Crystal; Space group; Method; Result
monoclinic Hf2Pd3Au4; C2/m, #12; r²SCAN; "average Bader volume per Hf atom 12.5 Å^3; average Bader volume per Pd atom 16.9 Å^3; average Bader volume per Au atom 19.1 Å^3"
hexagonal BaNi; P63/mmc, #194; r2SCAN+rVV10; "relative change in magnetic moment per unit volumetric strain, (dM/M)/(dV/V) 1.24; inverse volume compressibility 20.9 GPa"
tetragonal Ra3VO5; I4/mcm, #140; r2SCAN+U; net magnetization 0.00 Bohr magnetons per atom
Cs2GeCl5F; I4mm; r2SCAN+rVV10; "elastic constant C11 25.5 GPa; elastic constant C12 6.5 GPa; elastic constant C13 11.8 GPa; elastic constant C33 25.7 GPa; elastic constant C44 10.6 GPa; elastic constant C66 5.7 GPa"
monoclinic Ag3OF2; C2/m, #12; HSE06; calculated band gap Eg 1.27 eV
monoclinic Ta5Mo3; C2/m, #12; r²SCAN; "Mo–Mo nearest-neighbor distance 2.74 Å; first-neighbor distance r(Ta–Mo) 2.75 Å"
Ba2YTe3; C2/m; r2SCAN+rVV10; "shear modulus G 23.7 GPa; elastic modulus (E) 59.8 GPa; Poisson ratio 0.26; ρ 5.55 g/cc; inverse volume compressibility 42.2 GPa; elastic anisotropy (universal index) 2.1"
cubic Sr2NbWO6; Fm-3m, #225; r2SCAN+U; absolute value of the spin moment μS at the W site (SOC included) 1.22 μB
hexagonal SmMgGa; P-62m, #189; r²SCAN; "Vzz(Mg) -0.43 ×10²¹ V/m²; quadrupole asymmetry parameter for magnesium 0.57; Mg quadrupolar coupling constant CQ (absolute value) 2.05 MHz; highest NQR transition frequency for Mg 0.584 MHz"
orthorhombic Ho5Pt4; Pnma, #62; r²SCAN; "Pt–Pt nearest-neighbor distance 2.77 Å; first-neighbor distance r(Ho–Pt) 2.79 Å"
tetragonal Sr4Fe3O10; I4/mmm, #139; r2SCAN+U; V/N 12.1 Å^3/atom
Mn3OF8; Cc; r2SCAN+U; "Vzz(O) -11.9 ×10²¹ V/m²; quadrupole asymmetry parameter for oxygen 0.83; O quadrupolar coupling constant CQ (absolute value) 7.34 MHz; highest NQR transition frequency for O 2.00 MHz"